Simulation summary

P on Hf's site in monoclinic HfO2 in P21/c (net spin 1 μB at charge 0 and 0 μB at charge -1) was studied in HSE06 (remark: one charge is never the lowest (negative U); the host also self-traps holes; such barriers missed their lab check, and real ones can be far lower), where its ΔEb for hole capture, q = -1 (classical, from potential energy curves along the configuration coordinate) equals 0.57 eV and its Marcus-theory energy barrier to hole capture, initial charge -1 equals 0.35 eV. Ru at an interstitial site in gallium nitride (M_tot = 1 μ_B at q = +1, M_tot = 0 μ_B at q = 0, metastable state at q = +1) was studied in HSE06 (remark: one charge is never the lowest (negative U); the spin is unsure; such barriers missed their lab check, and real ones can be far lower), where its classical barrier for electron capture at charge state +1 (configuration-coordinate diagram) equals 0.06 eV, its Marcus activation energy for electron capture by the defect in charge state +1 equals 0.06 eV, its ΔEb for hole capture, q = 0 (classical, from potential energy curves along the configuration coordinate) equals 2.01 eV and its Marcus-theory energy barrier to hole capture, initial charge 0 equals 1.62 eV. Within DD-r2SCAN, a pair made of H at an interstitial site and a C dopant on a Si site in β-silicon nitride (total magnetization (μB): 0 for q = -1, 1 for q = -2) (remark: it has rearranged away from the named sites; one charge is never the lowest (negative U); one vibration describes it poorly; the carrier changes its orbital on the way; from an extrapolated curve; such barriers missed their lab check, and real ones can be far lower) is found to have a classical barrier for electron capture at charge state -1 (configuration-coordinate diagram) of 0.19 eV, a Marcus activation energy for electron capture by the defect in charge state -1 of 0.04 eV and a Marcus-theory energy barrier to hole capture, initial charge -2 of 0.89 eV. Within DD-r2SCAN, a pair made of Li at an interstitial site and a monovacancy in silicon (total magnetization (μB): 2 for q = +1, 3 for q = 0) (remark: the spin is unsure; from an extrapolated curve; such barriers missed their lab check, and real ones can be far lower) is found to have a ΔEb for hole capture, q = 0 (classical, from potential energy curves along the configuration coordinate) of 0.00 eV. A Zr dopant on a Si site in quartz (silica) in P3221 (total magnetization (μB): 0 for q = 0, 1 for q = -1) was studied in HSE06 (remark: the same atoms are lower as another defect; such barriers missed their lab check, and real ones can be far lower), where its classical barrier for electron capture at charge state 0 (configuration-coordinate diagram) equals 0.28 eV. Interstitial Ag in 4H-SiC in P63mc (net spin 0 μB at charge +1 and 1 μB at charge 0) was studied in HSE06 (remark: one charge is never the lowest (negative U); one vibration describes it poorly; from an extrapolated curve; such barriers missed their lab check, and real ones can be far lower), where its classical barrier for electron capture at charge state +1 (configuration-coordinate diagram) equals 0.23 eV, its Marcus activation energy for electron capture by the defect in charge state +1 equals 0.04 eV and its Marcus-theory energy barrier to hole capture, initial charge 0 equals 0.39 eV. Within HSE06, a pair made of a missing O atom and a N dopant on an O site in monoclinic IGZO in P2/m (cation-ordered, O sites with 2 Ga + 2 Zn (mean 2.03 Å) and 3 In + 1 Zn (mean 2.12 Å) neighbours, moment 0 μB in charge state +3 and 1 μB in charge state +2) (remark: one charge is never the lowest (negative U); a lower electronic state was found; the pair isn't bound at some charges; an unsure charge correction; one vibration describes it poorly; such barriers missed their lab check, and real ones can be far lower) is found to have a ΔEb for hole capture, q = +2 (classical, from potential energy curves along the configuration coordinate) of 1.04 eV.